We ran HSE06 hybrid DFT on Na(i) in alpha-arsenic selenide and found that its shortest Na–Se separation, defect charge +1 is 2.80 Å.